Calculated properties

crystal  symmetry  case  theory  remark  result  experimental value
GaAsSe3  Cmc21  (010) surface  band alignment in G0W0 (on r2SCAN's bands)  -  E_vac − E_VBM at the G0W0 level 6.08 eV; one-shot GW electron affinity at the most stable facet 4.48 eV  -
tetragonal Cd5OS4(120) surface  I-4  -  band alignment in G0W0 (on r2SCAN's bands)  -  E_vac − E_VBM at the G0W0 level 7.07 eV; G0W0 electron affinity 5.20 eV  -
LiC6O5N2H5  P21/m  (001) surface  band alignment in G0W0 (on r2SCAN's bands)  -  E_vac − E_VBM at the G0W0 level 8.39 eV; one-shot GW electron affinity at the most stable facet 2.90 eV  -
alpha-AgSbS2  C2/c  (101) surface  band alignment in G0W0 (on r2SCAN's bands)  about 0.8 eV more on a face of like energy  E_vac − E_VBM at the G0W0 level 5.69 eV; G0W0 electron affinity 3.66 eV; VBO for holes coming from InP (G₀W₀, most stable face) -0.30 eV  -
cubic BeTe (beryllium telluride)  F-43m  (110) slab  G0W0@r2SCAN, with the vacuum from r2SCAN  -  E_vac − E_VBM at the G0W0 level 6.40 eV; G0W0 electron affinity 3.14 eV  -
orthorhombic SrZnO2 (strontium zinc oxide)  Pnma  (101) slab  band alignment in G0W0 (on r2SCAN's bands)  -  E_vac − E_VBM at the G0W0 level 5.80 eV  -
CuAu-I ordered InGaAs2(100) surface  -  -  band alignment in G0W0 (on r2SCAN's bands)  -  E_vac − E_VBM at the G0W0 level 5.57 eV; G0W0 electron affinity 4.87 eV  -
tetragonal Al2SbAs(110) surface  I-42d  -  band alignment in G0W0 (on r2SCAN's bands)  -  E_vac − E_VBM at the G0W0 level 6.00 eV; G0W0 electron affinity 3.88 eV; VBO for holes coming from InP (G₀W₀, most stable face) 0.02 eV; G0W0 limiting barrier height from InP 0.02 eV; ΔEc relative to InP (G0W0, most stable surface) 0.65 eV  -
trigonal CaZn2N2(0001) surface  P-3m1  -  band alignment in G0W0 (on r2SCAN's bands)  -  E_vac − E_VBM at the G0W0 level 4.71 eV; G0W0 electron affinity 2.70 eV  -
monoclinic K6Si2O7(10-2) surface  P21/c  -  band alignment in G0W0 (on r2SCAN's bands)  -  E_vac − E_VBM at the G0W0 level 5.80 eV; one-shot GW electron affinity at the most stable facet -1.02 eV  -
CaFe2O4-type strontium yttrium oxide(001) surface  -  atoms: as cut  G0W0@r2SCAN, with the vacuum from r2SCAN  -  E_vac − E_VBM at the G0W0 level 7.88 eV; G0W0 electron affinity 1.81 eV  -
tetragonal Sr2MgWO6 (strontium magnesium tungstate)  I4/m  (001) slab  band alignment in G0W0 (on r2SCAN's bands)  from the mean of two faces 1.6 eV apart  E_vac − E_VBM at the G0W0 level 6.73 eV; G0W0 electron affinity 1.65 eV  -
KLiSi2O5  P21  (101) surface  band alignment in G0W0 (on r2SCAN's bands)  -  E_vac − E_VBM at the G0W0 level 10.22 eV; G0W0 electron affinity 1.70 eV  -
CrVO4-type indium phosphate(010) surface  Cmcm  -  band alignment in G0W0 (on r2SCAN's bands)  -  E_vac − E_VBM at the G0W0 level 10.81 eV; G0W0 electron affinity 5.09 eV  -
tetragonal Bi2O2Se (bismuth oxyselenide)  I4/mmm  (001) slab  band alignment in G0W0 (on r2SCAN's bands)  about 1.2 eV less on a face of like energy  E_vac − E_VBM at the G0W0 level 6.24 eV; G0W0 electron affinity 4.99 eV; VBO for holes coming from CdTe (G₀W₀, most stable face) -0.05 eV  Bi2O2Se (I4/mmm): ionisation energy = 5.1 eV (n-type, valence band level)
rhombohedral TlErTe2(0001) surface  R-3m  -  band alignment in G0W0 (on r2SCAN's bands)  4f levels left out  E_vac − E_VBM at the G0W0 level 3.96 eV; one-shot GW electron affinity at the most stable facet 2.52 eV  -